Calculations on Cu4ZnHgSi2Se8 in C2 with HSEsol (remark: doubtful: it includes the strain energy of another functional's geometry) yield an energy of mixing from Cu2HgSiSe4 and Cu2ZnSiSe4 in the I-4 structure of 3.430 meV/atom.